Calculated properties

LDA gives Br2 Mo1 P2 Re1 (P-6m2, #187) (remark: doubtful: it includes the strain energy of another functional's geometry) a ΔHf of -0.20 eV atom⁻¹.
PBEsol gives Ag2 Li1 Sn1 (Pm-3m, #221) a ΔHf of -0.19 eV atom⁻¹.
LDA predicts that B1 magnesium monoxide has a ΔHf of -3.06 eV atom⁻¹. When MgO (Fm-3m) is measured, the formation enthalpy is -601.6 kJ/mol (298 K, microcrystal).
LAK predicts that NbWSTe3 (P3m1) (remark: doubtful: it includes the strain energy of another functional's geometry) has a ΔHf of -0.32 eV atom⁻¹.
PBEsol predicts that Cd2 Mg1 Se4 Zn1 (I-4, #82) (remark: doubtful: it includes the strain energy of another functional's geometry) has a ΔHf of -0.74 eV atom⁻¹.
r2SCAN gives B2 In1 N2 Sb1 (Cm, #8) (remark: doubtful: it includes the strain energy of another functional's geometry) a ΔHf of -0.21 eV atom⁻¹.
PET-MAD-S 1.6 (machine-learned potential) gives Cl2 Li2 Nb1 P2 Ta1 (P-6m2, #187) (remark: doubtful: it includes the strain energy of another functional's geometry) a ΔHf of -0.76 eV atom⁻¹.
PBEsol gives Co2 Nb1 Ru2 Ta1 (Imm2, #44) a ΔHf of -0.14 eV atom⁻¹.
LDA gives Ge2 S1 Sn2 Te3 (Cm, #8) (remark: doubtful: it includes the strain energy of another functional's geometry) a ΔHf of -0.18 eV atom⁻¹.
TPSS gives Ag3Cu3Pb2 (Pmm2) (remark: doubtful: it includes the strain energy of another functional's geometry) a ΔHf of 0.20 eV atom⁻¹.
LDA gives Y2ScGaN4 (R-3m) a ΔHf of -1.60 eV atom⁻¹.
r2SCAN+D3(BJ) predicts that Ge1 Se4 Sn1 (P-3m1, #164) has a ΔHf of -0.28 eV atom⁻¹.